Simulation summary

C18H10Se2 (space group P21/c) | rVV10 | computed band gap: 2.04 eV